| Compound | Symmetry | Theory | Remark | Formation energy from the elements [eV per atom] |
|---|---|---|---|---|
| Ge5Sn3C6 | Cm | r2SCAN+rVV10 | doubtful: it includes the strain energy of another functional's geometry | 0.69 |